Computed values

tetragonal MgInBi2 [P4/mmm] by r2SCAN+rVV10 => maximum ρλ over the transport axes 14.0 ×10⁻¹⁶ Ω m²
tetragonal V7Sn [I4/mmm] by DFT (r2SCAN) => maximum ρλ over the transport axes 23.6 ×10⁻¹⁶ Ω m², current spin polarization -7 %
Ti [Fmmm] by DFT (r2SCAN) => maximum ρλ over the transport axes 9.64 ×10⁻¹⁶ Ω m²
orthorhombic BaAgAs2 [Cmcm] by r2SCAN+rVV10 => maximum ρλ over the transport axes 191 ×10⁻¹⁶ Ω m²
tetragonal MoIr2Zn [P4/mmm] by DFT (r2SCAN) => maximum ρλ over the transport axes 9.64 ×10⁻¹⁶ Ω m²
triclinic Au2Ga13 [P-1] by DFT (r2SCAN) => maximum ρλ over the transport axes 16.9 ×10⁻¹⁶ Ω m²
rhombohedral La4Zn2Al [R-3m] by DFT (r2SCAN) => maximum ρλ over the transport axes 42.2 ×10⁻¹⁶ Ω m²
orthorhombic Cr3Mn3B4 [Amm2] by DFT (r2SCAN) => maximum ρλ over the transport axes 31.4 ×10⁻¹⁶ Ω m², current spin polarization -31 %
BaMg6Au4 [P-6m2] by DFT (r2SCAN) => maximum ρλ over the transport axes 29.2 ×10⁻¹⁶ Ω m²
triclinic Zr6RuO [P-1] by DFT (r2SCAN) => maximum ρλ over the transport axes 38.9 ×10⁻¹⁶ Ω m²
orthorhombic Sr2Mg3Zn6 [Cmmm] by DFT (r2SCAN) => maximum ρλ over the transport axes 19.5 ×10⁻¹⁶ Ω m²
orthorhombic BiPt3O6 [Cmmm] by DFT (r2SCAN) => maximum ρλ over the transport axes 69.1 ×10⁻¹⁶ Ω m²
trigonal NiPt2Zn3 [P-3m1] by DFT (r2SCAN) => maximum ρλ over the transport axes 17.7 ×10⁻¹⁶ Ω m²
orthorhombic Ti6Fe5Ge [Immm] by DFT (r2SCAN) => maximum ρλ over the transport axes 19.2 ×10⁻¹⁶ Ω m², current spin polarization 64 %
monoclinic MnFeOTe [P2_1/m] by DFT (r2SCAN) => maximum ρλ over the transport axes 345 ×10⁻¹⁶ Ω m², current spin polarization -59 %
orthorhombic Fe4Rh3Pt [Pmma] by DFT (r2SCAN) => maximum ρλ over the transport axes 15.6 ×10⁻¹⁶ Ω m², current spin polarization 66 %
Y6Zn5In [Immm] by DFT (r2SCAN) => maximum ρλ over the transport axes 18.7 ×10⁻¹⁶ Ω m²
orthorhombic SrPdGa4 [Pmma] by DFT (r2SCAN) => maximum ρλ over the transport axes 21.5 ×10⁻¹⁶ Ω m²
perovskite NdNiO3 [Pnma] by r2SCAN+U => maximum ρλ over the transport axes 38.2 ×10⁻¹⁶ Ω m², current spin polarization 100 %
ScCr6Si6 [P6/mmm] by DFT (r2SCAN) => maximum ρλ over the transport axes 15.5 ×10⁻¹⁶ Ω m²
tetragonal TaRu5Ga4 [P4/mmm] by DFT (r2SCAN) => maximum ρλ over the transport axes 32.5 ×10⁻¹⁶ Ω m², current spin polarization 0.0 %
hexagonal ThNiIn [P-62m] by DFT (r2SCAN) => maximum ρλ over the transport axes 32.8 ×10⁻¹⁶ Ω m²
tetragonal CaAu2Ge2 [I4/mmm] by DFT (r2SCAN) => maximum ρλ over the transport axes 17.0 ×10⁻¹⁶ Ω m²
hexagonal AgSn [P6_3/mmc] by DFT (r2SCAN) => maximum ρλ over the transport axes 12.1 ×10⁻¹⁶ Ω m²